ZnCu2SiTe3S (010) surface (No. 8), Te termination above Cu, from the bulk band edges
functional: DFT (r2SCAN)
E_vac − E_VBM: 4.99 eV

Zn2MoO7Te (No. 4), Li atom occupying a Zn lattice site (LiZn), Wyckoff 2a (0.02, 0, 0.26), at the chemical potential limit that most favors the defect
functional: r2SCAN with HSE06 band edges
ΔEf(q = +1) with the Fermi energy at the VBM: 0.46 eV
ΔEf(q = -1) with the Fermi energy at the VBM: 2.89 eV